magnesium monoxide, C(O) defect, charge +3, spin 1/2, about Cs symmetry, nucleus: Mg with 5 O at 1.88 to 2.32 Å and 1 C at 1.97 Å, 1.97 Å from the atom with the most spin by PBEsol on HSE06 geometries (remark: this charge is never the stable one) => ²⁵Mg quadrupolar coupling constant CQ 9.29 MHz, N↑ − N↓ in the atom's Voronoi cell 0.063 electrons
low quartz (silicon(IV) oxide), Mg(Si) defect, charge -1, spin 1/2, about C1 symmetry, nucleus: Mg with 4 O at 1.84 to 2.01 Å, part of the defect, 2.01 Å from the atom with the most spin by PBEsol on HSE06 geometries (remark: HSE06, which gave the structure, may spread the hole too far) => ²⁵Mg quadrupolar coupling constant CQ 15.2 MHz, N↑ − N↓ in the atom's Voronoi cell -0.006 electrons